Computed values

Hg2ZnSe3 [Cc, No. 9] by HSE => calculated least direct gap 0.53 eV, calculated band gap with spin-orbit coupling 0.41 eV, density 7.17 g/cm³, energy above competing phases 9 meV/atom